First-principles data

[DFT (r2SCAN)] amorphous GaZnO_x (Ga/Zn = 1/1), Zn atom (neighbours O at 1.88, 1.94, 2.03 and 2.12 Å; nearest metal Ga at 2.81 Å; 2.55 Å from the defect) at an O vacancy (charge +2; the missing O was bonded to 1 Ga and 2 Zn; nearest metals Zn at 2.5 Å, Zn at 2.5 Å, Ga at 2.8 Å, Ga at 3.1 Å and Ga at 3.4 Å) (remark: not checked against measurements; a learned potential made the glass; includes a lasting rearrangement of the glass; without the cell's charged background, about 0.2 eV higher per unit of positive charge; with the core hole its sign may differ): initial-state contribution to the Zn 1s binding energy shift from the average over Zn atoms in the defect-free film = 0.51 eV, Zn 1s binding energy shift without final-state effects, relative to the same atom in the absence of the defect = 0.48 eV